{"compound": "In3 Mg4 Zn1", "space_group": "P4/mmm, no. 123", "method": "r²SCAN", "calculated band gap [eV]": 0.00}